Within GGA-PBEsol, tetragonal Ta2V2GeSi (space group P4mm) (remark: without LO-TO splitting) is found to have a top zone-centre optical mode of 420 cm-1. tetragonal CaCu4Zn2 (space group I4/mmm) was studied in HISS, where its computed energy gap equals 0.00 eV. Within PET-OMAD-S (machine-learned potential), hexagonal RbAlPH (space group P63mc) (remark: without LO-TO splitting) is found to have a top zone-centre optical mode of 1649 cm-1. Within r2SCAN meta-GGA, monoclinic KRbLaAsSe4 (space group P2/m) is found to have a computed energy gap of 1.45 eV.